Computed values

Compound, Symmetry, Method, Reflectance (450 nm) [%], Reflectance (550 nm) [%], Reflectance (633 nm) [%], Reflectance (650 nm) [%]
tetragonal CaRu2Sc3, No. 123, r2SCAN meta-GGA, 39, 47, 51, 53
MgZrAl, P-62m, r2SCAN meta-GGA, 50, 57, 55, 55